DFT results

crystal	symmetry	theory	polycrystalline P-wave velocity [km s⁻¹]	transverse elastic wave velocity in the polycrystal [km s⁻¹]	θD from elastic constants [K]
tetragonal Ba4Mg4Pb3Ge	I4mm	GGA-PBEsol	3.186	1.881	195.9